Simulation summary

Q: What does r2SCAN+D4 give for SiAs4Te7 (P-3m1)?
A: The G is 25 GPa and the Young's modulus of elasticity is 61 GPa.

Q: What does r2SCAN give for the (101) surface of TaMnPt2 (P4/mmm)?
A: The electron work function is 4.5 eV.

Q: What does r2SCAN give for Cr2LiB6 (P6/mmm, #191)?
A: The maximum atomic magnetic moment μ_max is 1.88 μB, the saturation magnetic polarisation J_s is 0.00 T, the spin polarization ratio at the Fermi energy (absolute value) is 0.00 % and the energetic preference for ferromagnetism over the lowest-lying alternative ordering is -111 meV per magnetic atom.

Q: What does SCAN give for orthorhombic HfSrO3 (Pnma, #62)?
A: The ρ is 7.73 g cm⁻³.
When it is measured, the density is 7.6 g/cm³ (orthorhombic perovskite).

Q: What does r2SCAN+rVV10 give for CuAu-I ordered GaInAs2 (P-4m2, #115)?
A: The G is 36 GPa and the Young's modulus of elasticity is 91 GPa.

Q: What does r2SCAN give for Y3MgCu4 (R-3m)?
A: The atomic volume is 20 Å³/atom.

Q: What does r2SCAN give for cubic AlKO2?
A: The ΔH_f is -2.7 eV/atom.
When AlKO2 (Pbca) is measured, the formation enthalpy is -1141 kJ/mol (298 K).

Task: estimate the r2SCANh result for SnBe15Se8S8 (Fmm2, #42).
Answer: total magnetic moment per atom 0.0 μB per atom